Task: estimate the r²SCAN result for a (010)-oriented surface of In2Ag4Ca3 [C2/m, no. 12] (outermost layer In2Ag4Ca3, subsurface In2Ag4Ca3).
Answer: tensile surface stress τ averaged over in-plane directions 0.4 N/m

Task: estimate the r²SCAN result for a (01-12)-oriented surface of Sn2Au7Rb4 [R-3m, no. 166] (outermost layer Au, subsurface 2 Rb).
Answer: tensile surface stress τ averaged over in-plane directions 1.0 N/m